Computed values

- amorphous indium tin zinc oxide (In:Sn:Zn = 4:1:1 in atomic ratio) with interstitial hydrogen, 150-atom cell, configuration 5: HSE06 (relaxed in HSE06) + transition-state theory with r2SCAN prefactors (remark: a learned potential made the glass; the activation energy is too high, to judge by measurements on In-Ga-Zn oxides) log10 D (cm²/s) at 100 °C, q = +1 -17.8, log10 D (cm²/s) at 200 °C, q = +1 -14.3, log10 D (cm²/s) at 300 °C, q = +1 -12.0, log10 D (cm²/s) at 400 °C, q = +1 -10.4
- amorphous indium tungsten zinc oxide (In:W:Zn = 3:1:2 in atomic ratio) with interstitial hydrogen, 155-atom cell, configuration 6: HISS + transition-state theory with r2SCAN prefactors (remark: a learned potential made the glass; the activation energy is too high, to judge by measurements on In-Ga-Zn oxides) base-10 logarithm of the defect diffusivity in cm²/s at 100 °C, Fermi energy at the conduction band edge, with trapping at charge -1 -33.4, base-10 logarithm of the defect diffusivity in cm²/s at 200 °C, Fermi energy at the conduction band edge, with trapping at charge -1 -26.4, base-10 logarithm of the defect diffusivity in cm²/s at 300 °C, Fermi energy at the conduction band edge, with trapping at charge -1 -21.9, base-10 logarithm of the defect diffusivity in cm²/s at 400 °C, Fermi energy at the conduction band edge, with trapping at charge -1 -18.7